Calculated properties

1. Au solute atom at the Σ3 (111) symmetric tilt grain boundary about [1-10] in fcc Cu, one solute atom per 0.66 nm²: RPBE (remark: the same calculation in r2SCAN missed its lab check) segregation energy from a substitutional site in bulk Cu (negative if bound) (most stable site) 0.01 eV